Simulation summary

Compound	Symmetry	System	Functional	Remark	Result
tungsten disilicide (WSi2)	No. 139	Ir diffusion by exchange with a vacancy, starting from an Ir_Si–V_Si pair, whose minimum-energy arrangement puts Ir on the W sublattice	RPBE on r²SCAN geometries	not checked against measurements; an upper bound; sensitive to the numerical settings; activation energies built on it missed their lab check	E_m in the (001) plane 0.97 eV; upper limit on the migration energy for diffusion in all three dimensions 3.15 eV; highest saddle-point energy for solute jumps, relative to the most stable solute–vacancy pair 0.53 eV
diffusion of the N self-interstitial along the Σ17 (410)[001] symmetric tilt grain boundary in rock-salt TiN	-	-	RPBE	not checked against measurements; may depend on the cell's width	ΔE_m ([1-40]) 3.48 eV; lowest-direction migration energy relative to bulk 0.33 eV; migration barrier in the easiest direction minus the bulk's, plus the segregation energy -3.87 eV
ScAl	No. 221	Li diffusion by exchange with a vacancy, substitutional on the Al site, paired with V_Al	optB86b-vdW on r²SCAN geometries	not checked against measurements; the whole cell distorts, so it may depend on the cell's size; an upper bound; activation energies built on it missed their lab check	migration barrier in all three dimensions 2.63 eV; highest saddle-point energy for solute jumps, relative to the most stable solute–vacancy pair 1.80 eV
diffusion of the interstitial N along the coincidence interface of NiAl(110) with Ta-terminated WC-type TaN(0001)	-	periodic interface cell with 13:20 surface cells, 16.1° between the lattices, TaN strain 1.5% × -0.6%	RPBE	the same calculation in r2SCAN missed its lab check; an idealized interface	ΔE_m ([001]) 1.73 eV; ΔE_m ([1-10]) 1.73 eV; lowest-direction migration energy relative to bulk 1.33 eV; migration barrier in the easiest direction minus the bulk's, plus the segregation energy -1.30 eV